Computed values

formula  system  theory  remark  Voronoi atomic spin population ρ [electrons]  PAW-sphere s spin population of the atom [electrons]  d-projected spin magnetization within the atom's PAW sphere [electrons]
monoclinic HfO2  Y_{Hf}-Li_{i}, charge -1, spin 1/2, about C1 symmetry, nucleus: Hf with 7 O at 2.05 to 2.23 Å, 3.31 Å from the atom with the most spin  HSE06  this charge is never the stable one  0.030  0.001  0.029